First-principles data

crystal  symmetry  functional  result
orthorhombic Na$_{2}$LiUSe$_{4}$  Fmmm  HSE06  calculated minimum direct band gap 1.70 eV
orthorhombic Sr$_{2}$BiMnSe$_{5}$  Cmc2$_{1}$  r2SCAN+rVV10  ΔH$_{f}$ -1.35 eV per atom
rhombohedral Gd$_{6}$NpO$_{12}$  R$\bar{3}$  r²SCAN  local magnetic moment on Np 1.03 μ_B
orthorhombic YMg$_{7}$Ni$_{5}$  Imm2  r²SCAN  average Bader charge of Y 1.43 e; average Bader charge of Mg 1.34 e; average Bader charge of Ni -2.16 e
orthorhombic Rb$_{2}$B$_{2}$P$_{2}$S$_{9}$  Pmn2$_{1}$  r2SCAN+rVV10  ΔH$_{f}$ -0.72 eV per atom
Ag2MgInS4  I-4  r²SCAN  real part of the dielectric constant at a wavelength of 633 nm 3.7; imaginary part of the dielectric function at 633 nm 0.69
orthorhombic Tl$_{2}$CuCoO$_{4}$  Fddd  r2SCAN+U+rVV10  hole eff. mass (c direction) 0.67 m_0; hole eff. mass (b direction) 1.7 m_0; a-axis hole effective mass 5.9 m_0
trigonal beryllium perrhenate  P$\bar{3}$m1  r2SCAN+rVV10 shifted to the HSE06 gap  static refractive index n(0) 2.01; high-frequency dielectric constant ε$_{∞}$ 4.05; real refractive index (589 nm) 2.07; Δn (long-wavelength limit) 0.025; birefringence Δn at 589 nm 0.026; Abbe's number 27
orthorhombic K$_{2}$BC$_{3}$N$_{3}$  Fdd2  r²SCAN  energy separation between the two highest valence bands 0.01 eV
orthorhombic RbH$_{2}$AsO$_{4}$  Fdd2  r²SCAN  energy separation between the two highest valence bands 0.00 eV
tetragonal La$_{2}$MgNi$_{4}$As$_{3}$  P$\bar{4}$m2  r²SCAN  real part of the dielectric constant at a wavelength of 633 nm 5.1; imaginary part of the dielectric function at 633 nm 15
tetragonal Zr$_{5}$AlSn$_{2}$  I4/mcm  r²SCAN  mean atoms-in-molecules (AIM) basin volume for Zr 18.3 Å3; mean atoms-in-molecules (AIM) basin volume for Al 22.5 Å3; mean atoms-in-molecules (AIM) basin volume for Sn 30.4 Å3